Si(111), with one H on each top Si atom, band of the antisymmetric deformation of CH3 bonded to C (mixed with the scissor of CH2 bonded to C and N; 7 modes per cell) at the reacting site after the step Si-H* + Hf(NEtMe)4 → Si-Hf(NEtMe)3* + HNEtMe, 1.2 nm² cell / r2SCAN+rVV10 (remark: the product may have lower forms) / share of the named motion in the band: 65 %
otherwise H-covered 3C-SiC(001)-2×1, band of the Si-C stretch of CH bonded to C and Si (mixed with the motion of the slab's own bonds; 2 modes per cell) at the reacting site after the step C2H2(g) → C2H2* (at the two atoms of one dimer (bare Si and bare Si)), cell area 1.5 nm² / r2SCAN+rVV10 (remark: the product may have lower forms; less sure, as it couples to atoms that were held) / share of the named motion in the band: 61 %
hydroxyl-terminated monoclinic HfO$_{2}$($\bar{1}$11) with 2.3 terminal and 2.3 bridged OH per nm², band of the Hf-O stretch of O bonded to Hf and Si (mixed with the skeletal bend at Si bonded to three C and O; one mode per cell) at the reacting site after the step O-H* + SiMe3Cl → O-SiMe3* + HCl, cell area 1.3 nm² / r2SCAN+rVV10 (remark: the product may have lower forms; less sure, as it couples to atoms that were held) / share of the named motion in the band: 39 %
α-cristobalite SiO$_{2}$(101) with a single-silanol density of 4.9 nm⁻², band of the torsion of OH bonded to Si (mixed with the Si-O stretch of OH bonded to Hf and Si; one mode per cell) at the reacting site before the step Hf-O-H* + SiH3(NiPr2) → Hf-O-SiH3* + HNiPr2 (earlier: HfCl4 binds at O-H and loses Cl as HCl, then H2O replaces the grafted group's Cl with OH, releasing HCl (three times)), cell area 1.6 nm² / r2SCAN+rVV10 / share of the named motion in the band: 29 %
hydroxylated α-Al$_{2}$O$_{3}$(0001) (15.3 bridging OH/nm²), band of the Al-O stretch of OH bonded to two Al and Hf (mixed with the motion of the slab's own bonds; skeletal bend at Al bonded to six O; one mode per cell) at the reacting site before the step O-HfCl3* + H2O → O-HfCl2(OH)* + HCl (earlier: HfCl4 binds at O-H and loses Cl as HCl), cell area 1.4 nm² / r2SCAN+rVV10 (remark: less sure, as it couples to atoms that were held) / share of the named motion in the band: 36 %
β-Si3N4(0001) with 6.0 NH2 and 6.0 NH per nm², band of the rock of CH3 bonded to Si (mixed with the antisymmetric Si-C stretch of CH3 bonded to Si; the 3rd highest in wavenumber of 3 such; one mode per cell) at the reacting site after the step N-H* + SiMe2(NMe2)2 → N-SiMe2(NMe2)* + HNMe2, 1.5 nm² cell / r2SCAN+rVV10 (remark: the product may have lower forms) / share of the named motion in the band: 53 %